Simulation summary

| formula | space group | functional | remark | hole effective mass (harmonic mean over directions) [m0] |
|---|---|---|---|---|
| trigonal Na<sub>2</sub>ZrF<sub>6</sub> | P-31m | LDA+U | doubtful | 8.267 |